{"formula": "intermetallic NiGa5 (001) surface", "sg": "I4/mcm", "case": "terminated by a half-occupied layer of Ga, with 2 Ga beneath", "xc": "r²SCAN", "direction-averaged surface stress (tensile positive) [N/m]": 1.6}
{"formula": "C6H5Br3Se", "sg": "C2/c", "case": "(021) surface, ending in H (out of HBr) over half a plane of C2H2Br2, H, C, C, Br (out of HBr) and H", "xc": "r2SCAN+rVV10", "direction-averaged surface stress (tensile positive) [N/m]": 0.0}
{"formula": "Rb3V2Br9 (rubidium vanadium bromide)", "sg": "P63/mmc", "case": "(0001) surface plane, Rb-terminated, with 3 Br beneath", "xc": "r2SCAN+U+rVV10", "direction-averaged surface stress (tensile positive) [N/m]": 0.0}
{"formula": "Ni3Mg2Si Laves phase (10-11) surface", "case": "terminated by a half-occupied layer of Ni, with Mg beneath", "xc": "r²SCAN", "direction-averaged surface stress (tensile positive) [N/m]": 1.3}
{"formula": "KNb3O8 (potassium triniobate)", "sg": "Cmcm", "case": "(010) surface plane, K-terminated, with 2 O beneath", "xc": "r²SCAN", "direction-averaged surface stress (tensile positive) [N/m]": -0.7}
{"formula": "Sc2BiSb", "sg": "P63/mmc", "case": "(0001) surface, ending in half a plane of Bi over Sc", "xc": "r2SCAN+rVV10", "direction-averaged surface stress (tensile positive) [N/m]": 0.4}
{"formula": "GeS (germanium monosulfide)", "sg": "P4/nmm", "case": "(101) surface plane, Ge-terminated, with S beneath", "xc": "r2SCAN+rVV10", "direction-averaged surface stress (tensile positive) [N/m]": 0.1}
{"formula": "C40 tantalum disilicide (10-11) surface", "case": "terminated by a half-occupied layer of Si, with Si beneath", "xc": "r²SCAN", "direction-averaged surface stress (tensile positive) [N/m]": 2.5}
{"formula": "intermetallic TmIr2 (100) surface", "sg": "Fd-3m", "case": "terminated by a half-occupied layer of Ir, with Tm beneath", "xc": "r²SCAN", "direction-averaged surface stress (tensile positive) [N/m]": 2.4}
{"formula": "Bi2O2Se (bismuth oxyselenide)", "sg": "I4/mmm", "case": "(101) surface plane, Bi-terminated, with O beneath", "xc": "r²SCAN", "direction-averaged surface stress (tensile positive) [N/m]": 0.5}
{"formula": "intermetallic CaCuSn3 (001) surface", "sg": "Cmmm", "case": "terminated by a half-occupied layer of CaSn, with CuSn2 beneath", "xc": "r²SCAN", "direction-averaged surface stress (tensile positive) [N/m]": 0.8}
{"formula": "Ti3CN2", "sg": "Immm", "case": "(011) surface, ending in half a plane of Ti over N, Ti and C", "xc": "r²SCAN", "direction-averaged surface stress (tensile positive) [N/m]": -0.5}
{"formula": "intermetallic ZrIrSn (10-10) surface", "sg": "P-62m", "case": "Zr-terminated, with Ir beneath", "xc": "r²SCAN", "direction-averaged surface stress (tensile positive) [N/m]": 1.7}
{"formula": "intermetallic CaNi3 (01-12) surface", "sg": "R-3m", "case": "terminated by 3 Ni, with Ca beneath", "xc": "r²SCAN", "direction-averaged surface stress (tensile positive) [N/m]": 1.7}
{"formula": "Rh2MoO6", "sg": "P42/mnm", "case": "(001) surface, ending in half a plane of MoO2 over 2 O", "xc": "r²SCAN", "direction-averaged surface stress (tensile positive) [N/m]": -1.8}
{"formula": "Hf2NbSb (hafnium niobium antimonide)", "sg": "P4/mmm", "case": "(001) surface plane, terminated by a half-occupied layer of Sb, with Hf beneath", "xc": "r²SCAN", "direction-averaged surface stress (tensile positive) [N/m]": 3.7}
{"formula": "Sn2IF3 (010) surface", "sg": "Cmcm", "case": "terminated by a half-occupied layer of I, with 2 Sn beneath", "xc": "r²SCAN", "direction-averaged surface stress (tensile positive) [N/m]": 0.1}
{"formula": "intermetallic HoTl3 (100) surface", "sg": "Pm-3m", "case": "terminated by a half-occupied layer of Tl, with HoTl beneath", "xc": "r²SCAN", "direction-averaged surface stress (tensile positive) [N/m]": 0.9}
{"formula": "KReO4", "sg": "I41/a", "case": "(101) surface, ending in K over O", "xc": "r²SCAN", "direction-averaged surface stress (tensile positive) [N/m]": 0.0}
{"formula": "BaAu2Sb2 (barium gold antimonide)", "sg": "P21/m", "case": "(001) surface plane, terminated by a half-occupied layer of Sb, with Au beneath", "xc": "r2SCAN+rVV10", "direction-averaged surface stress (tensile positive) [N/m]": 0.8}
{"formula": "DyNiP (dysprosium nickel phosphide)", "sg": "P63/mmc", "case": "(10-10) surface plane, terminated by a half-occupied layer of Dy, with NiP beneath", "xc": "r²SCAN", "direction-averaged surface stress (tensile positive) [N/m]": -0.2}
{"formula": "CdZnTeSe", "sg": "Cc", "case": "(010) surface, ending in CdTe over ZnSe", "xc": "r2SCAN+rVV10", "direction-averaged surface stress (tensile positive) [N/m]": 0.4}
{"formula": "intermetallic IrIn3 (100) surface", "sg": "P42/mnm", "case": "terminated by a half-occupied layer of In, with IrIn2 beneath", "xc": "r²SCAN", "direction-averaged surface stress (tensile positive) [N/m]": 1.8}
{"formula": "Zr4N3 (zirconium nitride)", "sg": "C2/m", "case": "(001) surface plane, Zr-terminated, with N, Zr and N beneath", "xc": "r²SCAN", "direction-averaged surface stress (tensile positive) [N/m]": 1.2}
{"formula": "CdSb2", "sg": "I4122", "case": "(110) surface, ending in half a plane of Cd over 2 Sb", "xc": "r2SCAN+rVV10", "direction-averaged surface stress (tensile positive) [N/m]": -0.4}
{"formula": "Ba3CrN3 (barium chromium nitride)", "sg": "P63/m", "case": "(0001) surface plane, Ba3CrN3-terminated, with Ba3CrN3 beneath", "xc": "r²SCAN", "direction-averaged surface stress (tensile positive) [N/m]": 0.7}
{"formula": "intermetallic V5Mo2 (001) surface", "sg": "C2/m", "case": "terminated by a half-occupied layer of V, with V, Mo, V, V and Mo beneath", "xc": "r²SCAN", "direction-averaged surface stress (tensile positive) [N/m]": 2.1}
{"formula": "wurtz-kesterite SnCdAg2S4 (010) surface", "case": "AgCdS2-terminated, with SnS beneath", "xc": "r2SCAN+rVV10", "direction-averaged surface stress (tensile positive) [N/m]": 0.3}
{"formula": "PbSe2 (lead diselenide)", "sg": "I4/mcm", "case": "(112) surface plane, terminated by a half-occupied layer of Pb2Se2, with Se beneath", "xc": "r2SCAN+rVV10", "direction-averaged surface stress (tensile positive) [N/m]": 0.2}
{"formula": "InNbO4 (indium niobate)", "sg": "C2/m", "case": "(001) surface plane, O-terminated, with O and InO beneath", "xc": "r²SCAN", "direction-averaged surface stress (tensile positive) [N/m]": 3.3}
{"formula": "L21 InPt2Sc (100) surface", "case": "terminated by a half-occupied layer of Pt, with ScIn beneath", "xc": "r²SCAN", "direction-averaged surface stress (tensile positive) [N/m]": 1.5}
{"formula": "Pd2Sb", "sg": "Cmc21", "case": "(010) surface, ending in Sb over Pd and Pd", "xc": "r²SCAN", "direction-averaged surface stress (tensile positive) [N/m]": 0.2}